Sr6SnPbO2 in Fm-3m
functional: WC
alloy formation enthalpy from the Pm3̄m parent compounds Sr₃PbO and Sr₃SnO: 0.219 meV atom⁻¹